First-principles data

ZnCdSe2 (space group P-4m2) was studied in r2SCAN, where its energy of mixing ΔE_mix (reference states: ZnSe and CdSe, both in space group F-43m) equals 15.58 meV per atom.